Calculated properties

Formula & Space group & System & Method & Remark & Result \\
\hline
Ni$_{5}$Pd$_{2}$Fe & I4/mmm, no. 139 & - & PET-OMat-S (machine-learned potential) & - & volume 12.1 Å³ per atom \\
Ge$_{3}$SeTe$_{2}$ & P3m1, no. 156 & - & LDA & doubtful & hole mass (harmonic mean over directions) 0.063 m_e \\
MgCl$_{2}$ & - & 2D slab & HSE12s & - & electron affinity 1.73 eV \\
PdNiZr$_{2}$ & Pmc2$_{1}$, no. 26 & - & HSE06 & - & formation energy -0.58 eV per atom \\
Al$_{3}$GaBP$_{5}$ & R3m, no. 160 & -0.5% biaxial strain in the (10-10) plane & PBEsol & - & theoretical smallest direct gap 0.938 eV \\
Ga$_{2}$AuCoLa & P4/nmm, no. 129 & - & r2SCAN+rVV10 & - & formation energy -0.49 eV per atom \\
Zn$_{2}$BaAs$_{2}$ & P$\bar{3}$m1, no. 164 & -1% biaxial strain in the (0001) plane & r2SCAN & - & strain normal to the (0001) plane 0.532 % \\
SnPb$_{6}$O$_{8}$ & Fm$\bar{3}$m, no. 225 & - & TPSS & - & volume 18.2 Å³ per atom \\
Pb$_{2}$SnTeO$_{4}$Br$_{2}$ & Amm2, no. 38 & -1.2% biaxial strain in the (100) plane & r2SCANh & - & theoretical band gap 2.28 eV \\
Ni$_{5}$Si & Cmmm, no. 65 & +1.6% biaxial strain in the (001) plane & PET-OMat-S (machine-learned potential) & - & volume 10.8 Å³ per atom \\
SbSO & I4/mmm, no. 139 & at 4 GPa & LDA & - & theoretical band gap 0.00 eV \\
NiCu6In & P-6m2 & on the lattice of AuCu6In & r2SCAN & - & mean distance to the nearest neighbour 2.598 Å; mean distance from the Ni site to its 12 nearest neighbours 2.661 Å \\